## HfPt4Se10 (space group P-3m1), neutral Se vacancy (site 3 of 5), 45-atom cell
r²SCAN+D3(BJ)-ATM results
density of states within about 0.4 eV of the Fermi energy: 0.208 states/eV per atom